r2SCAN molecular dynamics gives the recoil ejection of HfCl from the surface of monoclinic-phase HfO$_2$ ($\bar{1}$11), bare prior to replacing O with 2 Cl (0.8 per square nanometre) (outward-normal kick to the whole HfCl group incl. shared ligands, 5 Hf-O, 1 Hf-Cl and 1 Cl-Hf bonds to the surface, Hf 1.77 Å below the highest atom, 1.31 nm² cell, 0 K, one trajectory, 19.6 eV recoil, departing fragment = kicked atoms plus ligands that stayed on them, minus any that broke away) (remark: may be off, as the trajectory didn't conserve energy well) a peak retarding force on the leaving fragment of 7.30 eV/Å and an upward displacement of the departing fragment at the peak retarding force of 2.70 Å. r2SCAN-D4/SMD//B3LYP-D4 with 12 explicit outer waters gives the aqueous equilibrium [Ce(H2O)8]³⁺ + H2P2O7²⁻ ⇌ [Ce(H2P2O7)(H2O)7]⁺ + H2O (ligand, in any protonation state: pyrophosphate) (remark: the same calculation in ωB97M-V/SMD missed its lab check; the method's mean absolute error on like measurements is 2.9 log units; Ce's f orbital was held fixed, which can move it by several kJ/mol) a binding constant expressed as log10 K at 25 °C of 3.8. r2SCAN gives an In atom (bonded to 6 O; 3.98 Å from the defect) at an O vacancy holding one H (charge +1; as H on metal; the missing O was bonded to 3 In; nearest metals In at 2.0 Å, In at 2.3 Å, In at 3.4 Å, In at 3.6 Å and In at 3.8 Å) in amorphous oxide of In and Zn in the atomic ratio 2:1 (remark: not checked against measurements; a learned potential made the glass; without the cell's charged background, about 0.2 eV higher per unit of positive charge; with the core hole its sign may differ) an initial-state In 1s binding energy relative to the average for indium in the defect-free film of -0.09 eV and an initial-state In 1s core-level binding energy shift relative to the same atom in the defect-free structure of 0.07 eV. r2SCAN+rVV10 predicts that the reaction AlMe3 → AlMe2* + Me* (dissociative adsorption) on clean Ag(111) (1.15 nm² simulation cell) (remark: this method missed its lab check on barriers) has a surface reaction barrier from the adsorbed reactant, E$_{act}$ of 0.85 eV, a ΔE$_{TS}$ with reactants at infinite separation as reference of -0.06 eV, a reverse reaction barrier of 0.00 eV and an overall activation energy, largest rise from any state to a later one of 0.85 eV. HSE06 band edges on the r2SCAN+rVV10 line-up gives a shorted capacitor of polar (Pca21) Hf0.5Zr0.5O2 (001) between RuAl(110) electrodes (8 cation planes thick, ordered alloy, CsCl-type RuAl strained to fit the film, abrupt single-domain model, polarization counted from cubic fluorite, with 1/2 H added for each outermost cation at its top interface, polarized toward the top interface) (remark: this method missed its lab check) an electron Schottky barrier height with polarization pointing away from the interface of 2.06 eV, an electron barrier Φ$_e$ at the interface with positive bound polarization charge of 2.32 eV, a hole Schottky barrier height with polarization pointing away from the interface of 3.71 eV and a depth of the valence-band maximum below the electrode Fermi level (P toward the interface) of 3.45 eV. r2SCAN predicts that HfC in Fm$\bar{3}$m (tensile axis ∥ [100], all other σ$_{ij}$ = 0) (remark: past the first instability in r2SCAN) has a lowest normal-mode frequency of a small supercell at tensile strain ε = 10% (centre-of-mass translations omitted, negative for an unstable mode) of -2.16 THz and a lowest normal-mode frequency of a small supercell at tensile strain ε = 15% (centre-of-mass translations omitted, negative for an unstable mode) of -4.67 THz. PBEsol on HSE06 geometries predicts that C on O's site next to W on Hf's site in HfZrO4 in Pc (polar orthorhombic phase, Hf and Zr in alternate (001) planes, charge -1, spin 1/2, on the O site with 1 Hf and 2 Zr at a mean 2.11 Å, about C1 symmetry, nucleus: W with 1 C at 1.79 Å and 5 O at 2.02 to 2.35 Å, part of the defect and with the most spin) (remark: transition-metal guests' couplings missed their lab check; the orbital term is left out, and may be large; the isotropic part lacks core polarization) has an axial part b of the tungsten-183 hyperfine interaction (A∥ = a$_{iso}$ + 2b) of -27.2 MHz. LDA gives Sc:HfO$_2$ in the antipolar Pbca phase, 12.5 cation% Sc, with compensating V_O on 3.12% of O sites (epitaxially strained to the (111) plane of the polar phase at -2% biaxial strain, in its own lowest-energy orientation, single Hf$_{28}$Sc$_4$O$_{62}$ SQS) (remark: not checked against measurements) a computed band gap (counting any defect levels) of 3.79 eV. ωB97X-D3(BJ) gives the gas-phase formation of YHCl$_2$ and SiHCl$_3$ from YCl$_3$ and SiH$_2$Cl$_2$ via ligand exchange an entropy change of the reaction at 298 K and 1 bar of 8.2 J/(mol K) and a ZPE contribution to the enthalpy of reaction of -7.6 kJ mol⁻¹. r2SCAN+rVV10 with HSE06 band edges predicts that the ruthenium interstitial (Ru$_{i}$) in ordered GeSe$_{0.25}$S$_{0.75}$ in P$\bar{1}$ (alloy with ordered site occupancies) (remark: a lower state may be missing; less sure for a partly filled d or f shell; a charge may not be stable) has an ε(+/2+) − E$_v$ of 0.59 eV, an E$_c$ − ε(+/2+) of 1.02 eV, an ε(0/+) − E$_v$ of 0.76 eV, a donor ionization energy (0/+) of 0.86 eV, an acceptor ionization energy (-/0) of 0.83 eV and an E$_c$ − ε(-/0) of 0.79 eV. r2SCAN predicts that a Ga atom (neighbours O at 1.83, 1.89 and 1.91 Å; H at 1.60 Å; nearest metal Zn at 2.84 Å; 1.6 Å from the defect) at interstitial H (charge -1; as H on metal; nearest metals Ga at 1.6 Å, Zn at 1.8 Å, In at 2.5 Å, Zn at 2.7 Å and Ga at 3.1 Å) in amorphous In-Ga-Zn oxide (In:Ga:Zn = 4:1:1) (remark: such values missed their lab check; a learned potential made the glass; usually not the lowest form at this charge; includes a lasting rearrangement of the glass) has a ⁷¹Ga C_Q of 31.2 MHz and a quadrupolar asymmetry of 0.17. r2SCAN gives Ru substituting for Ni at the (101) twin boundary in MnP-type NiSi (one solute atom per 1.01 nm²) (remark: not checked against measurements; the fracture surfaces are metastable) a solute-induced change in the work of separation per solute atom in the Rice-Wang model, lowest-energy site on either fracture surface (negative = embrittling) of -0.48 eV, a ΔW$_{sep}$ (solute at its lowest-energy fracture-surface site) of -0.08 J/m2 and a free-surface segregation energy ΔE$_{seg}$^FS in NiSi, relative to the solute on a substitutional bulk site, for the most stable site on either fracture surface (negative = segregation favored) of -0.36 eV. r2SCAN+rVV10 + harmonic transition-state theory on rescaled r2SCAN geometries and vibrations predicts that Cl migration by the interstitial mechanism in ZrSi2 in Cmcm (at rest Cl takes a site of Si and pushes that atom out, in the slowest direction, along [010]) (remark: not checked against measurements; one saddle of the network is mostly a move of host atoms, with an assumed prefactor; most of the impurity would be trapped at vacancies, so a measured diffusivity would be lower; reaching this path from the most stable site may cost more) has a log₁₀ D (D in m²/s) at 100 °C of -40.8, a log₁₀ D (D in m²/s) at 400 °C of -25.8, a log₁₀ D (D in m²/s) at 800 °C of -19.0, a diffusion E$_a$ (local Arrhenius slope, 400 °C) of 2.47 eV and a log10 of the diffusion pre-exponential factor D$_0$ (m²/s) at 400 °C of -7.3. r2SCAN gives the complex formed by a substitutional beryllium impurity at the silicon site and a substitutional chlorine impurity at the carbon site (BeSi–ClC) in 4H-SiC in P6$_3$mc (hexagonal C site plus cubic (k) Si site, M(q = 0) = 1 μ_B, M(q = -1) = 0 μ_B) (remark: depends on the cell's size; from an extrapolated curve; such barriers missed their lab check, and real ones can be far lower) a hole capture barrier E$_b$ (classical, CCD, initial charge state q = -1) of 1.78 eV. PBEsol on r2SCAN+rVV10 geometries gives a wurtzite AlN(0001) film sandwiched between two Pt(111) electrodes under short-circuit boundary conditions (8 cation planes thick, fcc Pt strained to fit the film, single domain, with 1/3 F added for each outermost cation at its top interface, polarized away from the top interface) (remark: not checked against measurements; an interface reacted; an electrode reconstructed in the reference capacitor; includes any change in the interface's reconstruction) an energy change from the stoichiometric interface (relative to F2 at 0 K, uncorrected) of -1.32 eV per F added. r2SCAN predicts that an O atom (bonded to 1 In, 2 Ga and 1 Zn; to 3 In and 1 Ga without the defect; 1.86 Å from the defect) at an O vacancy with one H 3.4 Å away (charge -1; as H on metal; the missing O was bonded to 3 In and 1 Ga; the metals nearest to the vacant site are Ga at 1.5 Å, Zn at 1.9 Å, Ga at 2.2 Å, Zn at 3.2 Å and Ga at 3.3 Å) in InGaZnO$_4$ (amorphous) (remark: such values missed their lab check; a learned potential made the glass; metals trap two of the electrons, and in HSE06 such forms are almost never as stable as charge +1) has a ¹⁷O quadrupole coupling C_Q (eQV_zz/h) of 4.18 MHz and a quadrupolar asymmetry of 0.29. rev-vdW-DF2 on r2SCAN+rVV10 geometries predicts that free-standing monolayer 1H-MoS$_2$ with one Re_Mo substitutional defect and one adsorbed Sn atom (remark: not checked against measurements; a trap on the path costs more to leave) has an out-of-plane migration barrier through the layer from the landing site of 5.23 eV. r2SCAN+rVV10 predicts that silicon and tin co-doped HfO$_2$, monoclinic P21/c polymorph, 6.25% and 6.25% of cation sites respectively (zero external stress, random alloy modelled by one Hf$_{28}$Si$_2$Sn$_2$O$_{64}$ SQS) has a density ρ of 9.628 g/cm^3 and an effective polar optical phonon frequency of 342 cm^-1. PBEsol ΔSCF on r2SCAN+rVV10 geometries gives a C atom (in C2H7NSi; bonded to 3 H and N; one of 2 alike) of reacted SiH3(NMe2) (split into C2H7NSi (on Ir and O), H (on Ir) and OH (with O from the slab, with no bond to the surface)) on Ir(111), with a quarter layer of O in fcc hollows (2×2) (coverage 0.98 per nm²) (remark: its lab check passed, but had no case like this; other products may be lower) an E$_B$(C 1s) (E$_F$ = 0, calibrated to one experimental line) of 284.85 eV. ωB97M-V//ωB97X-D3(BJ) predicts that the gas-phase dissociative ionization e⁻ + P(SiMe3)Cl2 → PCl2⁺ + SiMe3 + 2 e⁻ (remark: not checked against measurements) has a 0 K thermochemical threshold energy of 11.48 eV. PBEsol on r2SCAN geometries gives vacancy-mediated migration of manganese in VN in P$\bar{6}$m2 (N-substitutional, in a pair with V_N, rich limits at Δμ$_i$ = 0 or zero vacancy formation energy, whichever is reached first, without other compounds) (remark: the same calculation in r2SCAN missed its lab check; a lower path may be missing; diffusion in real samples may be far faster) a Q with thermal equilibrium vacancies (V-rich limit) of 3.96 eV and a Q with thermal equilibrium vacancies (N-rich limit) of 6.72 eV. r2SCAN molecular dynamics predicts that one impact of a neutral 75 eV Ar atom on bare Mo(110) (incident along the normal, aimed at a point 0.1 Å from the highest Mo atom, on a line that passes 0.10 Å from Mo at the top and 1.47 Å from Mo 2.1 Å below the top, slab at 0 K, depths below the host's highest atom, negative above it) (remark: one trajectory, not a mean) has a projectile d$_{NN}$ (t = 0.7 fs) of 4.17 Å, a projectile d$_{NN}$ (t = 4.1 fs) of 3.52 Å, a projectile d$_{NN}$ (t = 7.5 fs) of 2.87 Å, a projectile d$_{NN}$ (t = 10.9 fs) of 2.22 Å, a projectile d$_{NN}$ (t = 14.5 fs) of 1.59 Å and a projectile d$_{NN}$ (t = 17.8 fs) of 1.23 Å. r2SCAN gives an O atom (bonded to 3 Ga; 2.96 Å from the defect) at an O vacancy (charge 0; the missing O was bonded to 1 Ga and 2 Zn; nearest metals Ga at 1.5 Å, Zn at 1.6 Å, Zn at 1.7 Å, Zn at 3.5 Å and Zn at 3.6 Å) in amorphous oxide of Ga and Zn in the atomic ratio 1:1 (remark: not checked against measurements; a learned potential made the glass; with the core hole its sign may differ) an initial-state O 1s binding energy relative to the average for oxygen in the defect-free film of 0.06 eV and an initial-state O 1s core-level binding energy shift relative to the same atom in the defect-free structure of -0.09 eV. r2SCAN with semicore states gives a Zn atom (bonded to 4 O at 1.86 to 2.03 Å) in amorphous In-Ga-Zn oxide (In:Ga:Zn = 2:1:3) (defect-free, quenched sample 3) (remark: such values missed their lab check; a learned potential made the glass) a ⁶⁷Zn quadrupolar coupling constant C_Q of 25.4 MHz. r2SCAN+rVV10 gives hydroxylated monoclinic ZrO$_2$ (001) slab, 7.5 bridging OH per nm², 1.9 OH per nm² replaced by Br (in-plane supercell area: 1.07 nm2) a number of cleaved back bonds in the supercell of 0. r2SCAN gives a regular Ge-Ge bond with added H and OH near the interface of GeO2 on Ge(001) (distance from interface 1 into the Ge: 1.1 Å) (remark: one site in one model; shallow levels aren't counted; a lower structure may be missing) a charge state stable for all Fermi levels in the Ge band gap of 0.00 e. binary-encounter-Bethe (BEB) theory on Hartree-Fock orbitals with an ωB97M-V threshold predicts that gaseous Co(CO)(NO)(PMe3) (name: carbonyl(nitrosyl)(trimethylphosphine)cobalt) (remark: not checked against measurements; its ionization threshold is unsure; spin-contaminated) has a total ionisation cross section σ$_{ion}$ for 50 eV electrons of 17.1 Å², a total ionisation cross section σ$_{ion}$ for 70 eV electrons of 18.9 Å², a total ionisation cross section σ$_{ion}$ for 100 eV electrons of 19.1 Å², a total ionisation cross section σ$_{ion}$ for 200 eV electrons of 16.2 Å², a total ionisation cross section σ$_{ion}$ for 500 eV electrons of 10.1 Å² and a total ionisation cross section σ$_{ion}$ for 1000 eV electrons of 6.26 Å². r2SCAN+rVV10 predicts that the reaction O-SiMe2Cl* + H2O → O-SiMe2(OH)* + HCl (co-reactant's ligand exchange; following O-H* + SiMe2Cl2 → O-SiMe2Cl* + HCl; the grafted Si is bonded to one O of the surface) on hydroxylated α-cristobalite SiO$_2$(101) (single silanols, 4.9 OH/nm²) (computational cell spanning 1.63 nm^2) (remark: so low a frequency is only rough) has a lower bound on the imaginary frequency of the transition state of 66 cm^-1. rev-vdW-DF2 gives an ordered monolayer of the thiol C18H38S (R-SH → RS* + H*, R = octadecyl, H* on a surface anion) on bare rutile GeO2(110) (3.74 molecules per nm², 2 per cell) (remark: this kind of calculation missed its lab check; sensitive to the slab's thickness; such tilts were far too large) a tail tilt ⟨θ⟩ from the surface normal of 50.5 degrees. DD-r2SCAN predicts that the complex formed by a substitutional carbon impurity at the nitrogen site and a missing nitrogen atom (CN–VN) in beta-Si$_3$N$_4$ in P6$_3$/m (first N site 3-coordinate by Si, mean 1.74 Å, second N site 3-coordinate by Si, mean 1.74 Å, spin-only moments 1 μB (charge -1) and 0 μB (charge -2), charge -1 in a higher-lying local minimum) (remark: the pair isn't bound at some charges; such values missed their lab check) has a reorganization energy in charge state -1, from the optimized geometry of charge state -2 of 1.02 eV, a dimensionless Huang–Rhys coupling constant S for the defect relaxing in charge state -1 from its charge -2 geometry of 22, an effective harmonic phonon energy of the q = -1 potential energy curve in the -1/-2 configuration coordinate diagram of 40 meV, a reorganization energy in charge state -2, from the optimized geometry of charge state -1 of 1.05 eV, a dimensionless Huang–Rhys coupling constant S for the defect relaxing in charge state -2 from its charge -1 geometry of 20 and an effective harmonic phonon energy of the q = -2 potential energy curve in the -1/-2 configuration coordinate diagram of 47 meV. LAK on r2SCAN geometries gives an H atom (neighbours Ga at 1.67 Å (which has 4 O), Zn at 1.77 Å (3 O); nearest O at 2.93 and 2.95 Å) at an O vacancy holding two H (charge +2; as one H on metal and a hydroxyl; the missing O was bonded to 1 In, 1 Ga and 1 Zn; nearest metals Zn at 1.9 Å, Ga at 2.1 Å, In at 2.9 Å, Ga at 3.3 Å and Ga at 3.3 Å) in amorphous oxide with a metal composition of In:Ga:Zn = 1:2:1 (remark: such values missed their lab check, which had only other elements; a learned potential made the glass) a nuclear quadrupole coupling constant C_Q of ²H of 0.072 MHz and a quadrupolar asymmetry of 0.26. PBEsol gives a single Zn adatom on Hf(0001) (remark: the same calculation in r2SCAN+rVV10 missed its lab check on barriers) an E$_a$ for hopping along the fast-diffusion direction of 0.161 eV.